Computed values

According to PBEsol on rescaled r²SCAN geometries, a freestanding (112̄0) thin film (t = 3.06 nm) of tungsten carbide (WC) in P6̄m2 (conduction along [0001] at 300 K, 21 atomic planes thick) (remark: not checked against measurements; functionals differ widely on its moments) has a ballistic conductance per width of 12.2 G₀/nm, a ballistic conductance per cross-sectional area of 0.310 ×10¹⁵ S/m², a ratio to the bulk's ballistic conductance per area of 1.26 and a ratio to the bulk's conductivity (at the same constant relaxation time) of 0.912.
At the HSE06 (partly with r²SCAN force constants) + T-matrix and Boltzmann transport level, a chromium-on-zinc substitution (CrZn) in zinc oxide (ZnO) (q = +2, S = 2/2, n_def = 1×10²⁰ cm⁻³, without phonon–carrier scattering, orientational average) (remark: the same calculation in r2SCAN missed its lab check on dopants that give free carriers; the defect's scattering is probably a little low; leaves out scattering by the defect's spin or reorientation) shows a lattice thermal conductivity at 300 K (free paths limited by boundaries to 20 nm) of 9.02 W/(m K), a lattice thermal conductivity at 300 K (free paths limited by boundaries to 100 nm) of 16.9 W/(m K) and a lattice thermal conductivity at 300 K (free paths limited by boundaries to 1000 nm) of 28.5 W/(m K).
At the DFT (r2SCAN) level, an O atom (bonded to 1 In and 2 Zn; 3.01 Å from the defect) at an O vacancy (charge 0; the missing O was bonded to 2 In, 1 Ga and 1 Zn; nearest metals In at 1.8 Å, Zn at 1.9 Å, In at 2.3 Å, Zn at 3.2 Å and Ga at 3.2 Å) in amorphous multicomponent oxide with In, Ga and Zn cations in a mole ratio of 1:3:2 (remark: not checked against measurements; a learned potential made the glass; includes a lasting rearrangement of the glass; with the core hole its sign may differ) shows an initial-state O 1s binding-energy shift (relative to its element's mean in the defect-free film) of -0.64 eV and an initial-state O 1s binding-energy shift (relative to the same atom without the defect) of 0.35 eV.
According to PBEsol on HSE06 geometries, Ge on Ga's site next to a vacancy of N in wurtzite GaN in P63mc (charge +1, spin 1/2, about C3v symmetry) has a net spin on all the Ga atoms of 0.32 electrons, a net spin on all the Ge atoms of 0.28 electrons and a net spin on all the N atoms of 0.40 electrons.
At the level of a collision-limit estimate on CCSD(T)//PBE0-D3(BJ), the gas-phase reaction Hf(NH2)(OMe)3 → Hf(OMe)3 + NH2 (remark: not checked against measurements) shows a log10 of an upper bound on the high-pressure rate constant in s⁻¹ (200 °C) of -28.7, a log10 of an upper bound on the high-pressure rate constant in s⁻¹ (300 °C) of -20.5 and a log10 of an upper bound on the high-pressure rate constant in s⁻¹ (400 °C) of -14.8.
According to r²SCAN on HSE06 geometries, Hf on Si's site next to Si on N's site in beta-Si3N4 in P63/m (charge -2, spin 1/2, on the N site with 3 Si at a mean 1.74 Å, about C1 symmetry, nucleus: Si with 3 N at 1.75 to 1.87 Å and 1 Si at 2.46 Å, 2.46 Å from the atom with the most spin) (remark: the isotropic part lacks core polarization) has an isotropic ²⁹Si hyperfine coupling a of 5.93 MHz and an axial ²⁹Si hyperfine coupling b (A∥ = a + 2b) of -1.25 MHz.
At the HSE06 on r²SCAN geometries level, a single interstitial Ir atom in a-GeSe (net charge 0, mean of per-cell minimum-energy sites) (remark: not checked against measurements; a learned potential made the glass; charge or spin leaves the guest in some cells; an electronic state is unsure) shows a solution energy (against a free Ir atom) of -7.23 eV.
At the RPBE//rev-vdW-DF2 level, Hf(NH)Cl₄* → Hf(HCl)NCl₃* on Hf/N-terminated HfN(100) (remark: a lower path, on which other bonds change too, may exist; only an estimate, as no saddle converged) shows an activation barrier from the adsorbed reactant of 3.13 eV.
According to DFT (r2SCAN), Sb-site-doped GaSb (F-43m) with 5.5×10²⁰ Te atoms per cm³ (3.12% of that sublattice) (periodic dopant array, charge state q = 0, cell fixed to the undoped r2SCAN+rVV10 lattice, no SOC) (remark: not checked against measurements; the sampled k-points may miss some valleys) has a Fermi level above the conduction band edge of 0.534 eV.
At the r²SCAN ΔSCF on r²SCAN+rVV10 geometries level, a surface Mg atom (bonded to 5 O, and to N of the adsorbate; 0.1 Å above the adsorbate-free surface's top heavy atom; one of 2 alike) beside intact adsorbed SiH2(NHtBu)2 on bare MgO(100) surface (θ = 0.71 nm⁻²) (remark: its lab check passed, but had no case like this; its calibration, in a metal, may not carry over) shows a core-level Mg 2p3/2 binding energy (from the vacuum level of the adsorbate-free surface, calibrated to one measured line) of 53.73 eV.
At the HSE06-D3(BJ)//r²SCAN+rVV10 level, the reaction SiH(NMe2)3 → SiH(NMe2)2* + NMe2* (dissociative adsorption) on clean α-quartz SiO₂(0001) terminated with Si–O–Si bridges (computational cell spanning 1.44 nm^2) (remark: r2SCAN+rVV10 missed its lab check on barriers; another bond may react more easily; may be largely strain) shows a reverse barrier of 0.15 eV.
At the RPBE//rev-vdW-DF2 level, the reaction Ru(acac)3* → Ru(CH3C(O)CHC(CH2)O)(acac)2* + H* on Al/Ru-terminated RuAl(110) (acac: acetylacetonate) (remark: this method puts whole depositions too far uphill) shows a reaction energy (each species adsorbed separately) of -0.20 eV.
According to r²SCAN+rVV10//rev-vdW-DF2, the reaction SiH2I2* → SiH2I* + I* on Si-terminated CoSi2(111) precovered with 9.0 Cl per nm² (1.12 nm² cell) (remark: not checked against measurements; the surface itself rearranges; the layer rearranges into a higher form than its reference, and a lower one may exist; may include a further rebuilding of the surface) has a reaction energy (each species adsorbed separately) of 2.00 eV.
According to DFT (r2SCAN), fluorine substituting for oxygen in amorphous indium gallium oxide with In:Ga = 1:2 (oxygen site, original nearest neighbors: Ga 1.84 Å, In 2.11 Å, In 2.19 Å) (remark: a learned potential made the glass; not checked against measurements; one site in one model) has a Fermi level, counted upwards from the conduction band minimum, at which the ion takes two electrons and parts into a neutral O vacancy and a distant ion (charge +1) of 0.48 eV.
At the HSE06-D3(BJ)//r²SCAN+rVV10 level, the reaction Si-H* + SiMe3(NHSiMe3) → Si-NHSiMe3* + SiHMe3 (ligand's swap with surface hydrogen) on H-saturated Si(100)-2×1 (two H per dimer, one on each Si) (computational cell spanning 1.18 nm^2) (remark: not checked against measurements) shows an activation barrier (from the adsorbed state) of 1.87 eV, a transition-state energy (relative to the separated reactants) of 1.22 eV, a reverse barrier (from the adsorbed products) of 1.86 eV and an overall barrier (largest rise from any state to a later one, desorption included) of 1.87 eV.
At the ωB97X-D3(BJ) level, the gas-phase abstraction Zn(CH3)2 + NH2 → Zn(CH2)(CH3) + NH3 shows an activation entropy at 298 K and 1 bar (from separated reactants, doublet path) of -124.3 J/(mol K) and a zero-point contribution to the activation enthalpy (from separated reactants, doublet path) of -1.2 kJ/mol.
According to r²SCAN+rVV10, an SnS-type monolayer of SiGeTe₂ (Si and Te above, Ge and Te below) (in a form that is relaxed from a start with the two planes slid opposite ways, and the metals close together between the chalcogens, on the polar form's lattice) (remark: not checked against measurements; the gap closes away from the polar form, so it's sensitive to the k-mesh; the gap closes, so it's sensitive to the k-mesh) has an energy relative to the polar form of -266.75 meV per 4-atom cell.
At the optB88-vdW//rev-vdW-DF2 level, OH adsorbed on Ru/Si-terminated CsCl-type RuSi(110) precovered with 14.4 Si per nm² (0.97 nm² cell) (remark: the same calculation in rev-vdW-DF2 missed its lab check on clean surfaces; the surface itself rearranges; an adsorbed state may be short-lived) shows a formation energy (against H2O(g) and H2(g)) of -1.03 eV and a change in adsorption energy from the clean surface (positive if weaker) of -0.45 eV.
At the hybrid DFT (HSE06) level, Zn on Ga's site next to a vacancy of Ga in InGaZnO4 in P2/m (with its cations ordered, net spin 0 μB at charge -2 and 1 μB at charge -3, in a metastable form at charge -2) (remark: one charge is never the lowest (negative U); may be a broken-symmetry spin state; the pair isn't bound at some charges; the carrier's state changes on the way, so the curve is extrapolated; the carrier changes its orbital on the way; from an extrapolated curve; such barriers missed their lab check, and real ones can be far lower) shows a classical capture barrier from the configuration-coordinate curves (electron capture at charge -2) of 0.02 eV.
At the LAK with a full core hole on r²SCAN geometries level, an O atom (neighbours Ga at 1.89 Å (which has 4 O), Zn at 2.01 Å (4 O), Zn at 2.03 Å (5 O), In at 2.12 Å (6 O)) in amorphous multicomponent oxide with In, Ga and Zn cations in a mole ratio of 1:1:2 (no defects, quench #6, broadening = 1 eV, energy calibrated to expt. ZnO peak) (remark: such values missed their lab check; a learned potential made the glass) shows an onset of the O K-edge absorption (where the cross-section reaches 0.25 Mb) of 532.22 eV, a centroid of the O K-edge absorption (over 528 to 548 eV) of 538.82 eV, a peak energy of the O K-edge absorption (1st of 2 peaks) of 536.0 eV and a peak energy of the O K-edge absorption (2nd of 2 peaks) of 542.9 eV.
At the harmonic transition-state theory on RPBE//rev-vdW-DF2 level, the surface reaction *HBr → *Br + *H on the Mo(321) surface already carrying 7.2 bromine atoms per nm² (periodic surface cell of 1.11 square nanometres) (remark: the saddle is mainly another motion than the bond's breaking; the reactant is unbound in this method, so this means little) shows a log10 of the forward rate constant in s⁻¹ (200 °C) of 11.7, a log10 of the forward rate constant in s⁻¹ (300 °C) of 12.0 and a log10 of the forward rate constant in s⁻¹ (400 °C) of 12.1.
According to HSE06-D3(BJ)//r²SCAN+rVV10 with a CCSD(T) cluster correction, the reaction Si-H* + ZnEt2 → Si-ZnEt* + C2H6 (ligand exchange on a hydrogen-ended surface) on H-terminated 4H-SiC(0001) with one H per surface Si (computational cell spanning 0.98 nm^2) (remark: not checked against measurements; on the hexagonally stacked one of this polytype's two terraces) has an adsorption energy before reaction (negative if bound) of -0.53 eV, a reaction energy (from the separated reactants to the separated products) of -0.88 eV, a reaction energy (from the separated reactants to the adsorbed products, before desorption) of -1.14 eV and a desorption energy of the gaseous product of 0.26 eV.
At the DD-r²SCAN level, C on O's site next to interstitial H in HfZrO4 in Pc (on the O site with 2 Hf + 1 Zr neighbours at a mean 2.11 Å, net spin 1 μB at charge 0 and 0 μB at charge -1, in a metastable form at charge -1) (remark: one charge is never the lowest (negative U); the host also self-traps holes; such values missed their lab check) shows a vertical emission energy if radiative (hole capture at charge -1) of 2.10 eV and a vertical photoionization energy (hole release from charge 0) of 4.41 eV.
According to rev-vdW-DF2//r²SCAN+rVV10, the etch step (*Ge)GeI3 + I(g) → *Ge• + GeI4(g) (I• breaking the last Ge-Ge back bond; once the site has reacted with 2 HI) on Ge(111) with one H on each top Ge atom (in-plane supercell area: 1.25 nm2) (remark: not checked against measurements; its electronic state is in doubt; without the halogen atom's spin-orbit coupling) has a reaction energy (from the separated reactants to the separated products) of -1.22 eV.